Ge_i in monoclinic Ge(SO3)2 (P2_1/c, No. 14) was studied in HSE06 hybrid DFT (remark: further charges may be stable), where its (0/2+) charge transition level above the VBM equals 3.13 eV and its (0/2+) charge transition level below the CBM equals 1.94 eV.
Interstitial Se in Sc2Se3 (C2/m) (in the growth that favours it most) was studied in r²SCAN with HSE06 band edges (remark: further charges may be stable), where its defect formation energy ΔHD,q (q = 0, EF = EV) equals 1.34 eV.